| formula | symmetry | case | theory | ionization energy [eV] |
|---|---|---|---|---|
| PbSnSSe | No. 166 | (10-10) surface plane, 3.6 Å thin film | WC | 4.51 |
| TlCuBiCl6 | No. 5 | (100) surface plane, 13.8 Å thin film | GAM | 6.65 |
| CuC4N2H4Cl2 | - | neutral C-on-N antisite in a sheet, 26-atom cell | TASK | 5.87 |
| CrGaSe3 | No. 11 | 2D sheet, 1L | DFT-HSE06 | 5.96 |